Calculations on AlAuNd [Pnma, #62] with r2SCAN yield an elastic tensor component C44 of 57.7 GPa, an elastic tensor component C55 of 34.6 GPa and an elastic tensor component C66 of 35.2 GPa.
Calculations on Na2UMoO6 [P21/c] with r2SCAN+U shifted to the HSE06 gap yield a calculated absorption edge offset above Eg of 0.53 eV, a direct absorption onset at α = 10 μm⁻¹ of 1.74 eV, a 589 nm absorption coefficient due to k-conserving transitions of 16 per μm and a limiting efficiency of a 0.5-micrometre-thick solar cell based on the direct absorption spectrum of 15.2 %.
Calculations on Dy2Rh3Si5 [Ibam] with r2SCAN yield a reflection dip wavelength λ_dip of 510 nm and a dip reflectivity R_dip of 39 %.
With r2SCAN+rVV10 shifted to the HSE06 gap, we obtain for InGeF3 [P21/m, #11] an index of refraction at 589 nm for light polarized 30° from the c-axis of 1.95, a refractive index at 589 nm for light polarized along b of 2.02 and an index of refraction at 589 nm along a principal axis tilted 47° from a of 2.02.